| crystal | symmetry | case | method | remark | result |
|---|---|---|---|---|---|
| Co2ZrSb | Fm-3m, cubic | - | r²SCAN | - | ΔE_f -0.28 eV per atom |
| Ba3Al2Ge2 | Immm, orthorhombic | - | GGA-PBE | - | atomic volume 32.3 A^3/atom |
| Gd2NiSi2 | C2/m | - | r²SCAN | - | density 7.38 g/cc; decomposition energy (negative if stable) -2 meV atom⁻¹; cohesive energy 5.22 eV per atom; total DOS at the Fermi energy 0.46 per eV per atom |
| V3Mo2GaC4 | P-6m2 | - | r²SCAN | - | density 7.27 g/cc; decomposition energy (negative if stable) 72 meV atom⁻¹; cohesive energy 6.22 eV per atom; total DOS at the Fermi energy 0.45 per eV per atom |
| GdZrF7 | P21, monoclinic | - | r²SCAN | - | magnetic moment per atom 0.00 μB/atom |
| KCdCrO3 | P3m1, trigonal | start: HSE06 | spin-polarised G0W0 from HSE06 | - | onset of empty d states above E_C in HSE06-based G0W0 0.43 eV |
| U8O19 | P63/mcm, hexagonal | - | r²SCAN+U | - | magnetic moment per atom 0.00 μB/atom |
| LaMnSiH | P4/nmm | - | r²SCAN | - | ΔE_f -0.71 eV per atom |
| FeRh8 | P-3m1, trigonal | - | GGA-PBE | - | ΔE_f 0.00 eV per atom |
| hP12-WB2 | P63/mmc | - | r²SCAN | - | ΔE_f -0.33 eV per atom |
| P4S13 | P1, triclinic | - | r²SCAN+D4 | - | ΔE_f -0.08 eV per atom |
| BaIrSbF | P4/mmm, tetragonal | - | r²SCAN | - | atomic volume 22.8 A^3/atom |
| NaMgI3 | R-3, rhombohedral | - | HSE | - | theoretical E_g^dir 4.37 eV |
| SrHfF6 | P-31c, trigonal | - | HSE | - | ΔE_f -4.02 eV per atom |
| SmNi3Ge2 | P6/mmm, hexagonal | - | GGA-PBE | - | G 55.2 GPa; tensile modulus 145 GPa |
| Na3AsS4 | P-421c | - | r²SCAN | - | ΔE_f -0.93 eV per atom |
| LaTeI | P21/c, monoclinic | - | r²SCAN+D4 | the crystal is unstable | iodine loss energy referenced to the elemental solid 1.76 eV per I atom |
| RbTiF5 | R32, rhombohedral | - | r²SCAN+U | - | ΔE_f -3.47 eV per atom |
| TbHO | Pnma, orthorhombic | - | r²SCAN | - | ΔE_f -2.51 eV per atom |
| MnF2 | Fd-3m, cubic | - | r²SCAN | - | current spin polarization along the optimal direction 0.0 %; largest altermagnetic band splitting 0.00 eV; average AM spin splitting 0.000 eV |
| In5P3S3 | Pmm2 | - | HSE | - | theoretical E_g^dir 1.73 eV |
| Ac3Pt4Ge4 | C2/m, monoclinic | - | GGA-PBEsol | - | atomic volume 22.1 A^3/atom |
| PbAl2GeO6 | R-3, rhombohedral | - | HSE | - | theoretical E_g^dir 5.02 eV |
| Na2Mn(SO4)F2 | P-1 | - | r²SCAN | - | density 3.09 g/cc; cohesive energy 4.38 eV per atom |